Simulation summary

With HSE06-D3(BJ)//r2SCAN+rVV10, we obtain for the reaction O-H* + MoF6 → O-MoF5* + HF (with that O pulled off the surface) on hydroxylated monoclinic HfO₂(-111) surface with 2.3 terminal and 2.3 bridging OH groups per nm² (1.31 nm² cell) (remark: not checked against measurements; the gaseous product is hardly bound there) a ΔE_rxn (separated reactants → adsorbed products) of -2.25 eV.

With transition-state theory on rev-vdW-DF2//r2SCAN+rVV10, we obtain for the reaction Ru(tmm)(CO)3 → Ru(tmm)(CO)2* + CO* (Ru(tmm)(CO)3 = tricarbonyl(trimethylenemethane)ruthenium) at a full inhibitor layer of butyl(dimethylamino)dimethylsilane (bound by SiMe2(nBu)(NMe2) → SiC8H20N* + ½ H2; 1.3 per nm²), less one molecule per cell, on clean (111) surface of copper (1.48 nm² cell, gas at 10 Pa) (remark: not checked against measurements; the product can fall back, so it assumes a further step that takes 1 s; with estimated vibrations) a common logarithm of the net per-site reaction rate in s⁻¹ at 150 °C, competition from other reactions ignored of -1.0, a common logarithm of the net per-site reaction rate in s⁻¹ at 250 °C, competition from other reactions ignored of -3.3 and a common logarithm of the net per-site reaction rate in s⁻¹ at 350 °C, competition from other reactions ignored of -4.9.

Calculations on the reaction RuCp2 → Ru(C5H5)* + C5H5* (opening one of the surface's Si-O bonds; RuCp2 = bis(cyclopentadienyl)ruthenium) on a-SiO₂ (4.1 Si-CH₃/nm²) (1.45 nm² cell, gas at 10 Pa) with transition-state theory on r2SCAN+rVV10 (remark: this method missed its lab check on sticking probabilities; may include the release of crowding strain; one patch of a glass that a learned potential made; the product can fall back, so it assumes a further step that takes 1 s; the saddle may be that of another motion; the slab may have a lower form) yield a common logarithm of the net per-site reaction rate in s⁻¹ at 150 °C, competition from other reactions ignored of -58.9, a common logarithm of the net per-site reaction rate in s⁻¹ at 250 °C, competition from other reactions ignored of -50.0, a common logarithm of the net per-site reaction rate in s⁻¹ at 350 °C, competition from other reactions ignored of -44.0 and a common logarithm of the net per-site reaction rate in s⁻¹ at 450 °C, competition from other reactions ignored of -39.7.

Calculations on the reaction F* + MoOCl4 → Cl* + MoOFCl3 on (111) face of TiN with a complete fluorine adlayer in the bulk-continuation nitrogen sites (0.93 nm² cell) with r2SCAN+rVV10 (remark: not checked against measurements; a structure isn't fully relaxed; other bonds change too; the product isn't quite the equation's) yield a ΔE, separated reactants → separated products of 2.83 eV.

Calculations on the reaction Ru(CO)3(tmm·H)* + H2 → RuH(CO)3(tmm·H)* + H* (with that H on an atom that held the fragment) on amorphous WO3 with 4.1 OH per nm² (a model of tungsten's native oxide), carrying the product of O-H* + Ru(tmm)(CO)3 → O-Ru(CO)3(tmm·H)* (1.46 nm² cell) with ωB97M-V//r2SCAN+rVV10 (remark: not checked against measurements; a product has no bond to the surface, and might desorb; one patch of a glass that a learned potential made; other bonds change too) yield a ΔE_rxn (separated reactants → adsorbed products, surface annealed) of -0.19 eV.

Calculations on MoCl5 adsorbed on fluorine-functionalized amorphous Al₂O₃ at a coverage of 7.2 F/nm² (1.11 nm² cell, gas at 10 Pa) with transition-state theory on optB88-vdW//r2SCAN+rVV10 (remark: not checked against measurements; includes a rearrangement of the surface; one patch of a glass that a learned potential made; the adsorbed molecule has a nearly broken bond; the slab has a lower form) yield a log₁₀ of the equilibrium fractional surface coverage of the undissociated molecule at 250 °C, reactions excluded of 0.0.

Calculations on the reaction [C4H9S]* + AlCl3 → Cl* + [C4H9S]AlCl2* at a full inhibitor layer of butanethiol (bound by BuSH → C4H9S* + ½ H2; 5.9 per nm²), less one molecule per cell, on clean (110) surface of molybdenum (1.54 nm² cell, gas at 10 Pa) with transition-state theory on r2SCAN+rVV10 (remark: not checked against measurements; from a constrained structure, not a true saddle; the rate leaves out the wait in a deeper state, so may be far too fast; the top may be a constrained point on the way into the layer; with estimated vibrations) yield a log10 of the pre-exponential factor for the reaction from the adsorbed state in s⁻¹ at 250 °C of 12.9 and a log10(k/s⁻¹) from the adsorbed state at 250 °C of 8.3.

With transition-state theory on optB88-vdW//r2SCAN+rVV10, we obtain for the reaction [C4H9O3P]H* + MoO2Cl2 → [C4H9O3P]MoOCl2(OH)* at a full inhibitor layer of butylphosphonic acid (bound by BuPO3H2 → PC4H10O3* + H*; 2.8 per nm²) on OH-terminated wz-CoO(0001), 5.7 bridge-bonded OH per nm², a model for cobalt's native oxide (1.40 nm² cell, gas at 10 Pa) (remark: not checked against measurements; a chelated product may be lower; its electronic state is in doubt; the product can fall back, so it assumes a further step that takes 1 s; this method nearly closes the oxide's gap; with estimated vibrations) a common logarithm of the net per-site reaction rate in s⁻¹ at 250 °C, competition from other reactions ignored of -2.1, a common logarithm of the net per-site reaction rate in s⁻¹ at 400 °C, competition from other reactions ignored of -4.5 and a common logarithm of the net per-site reaction rate in s⁻¹ at 550 °C, competition from other reactions ignored of -6.0.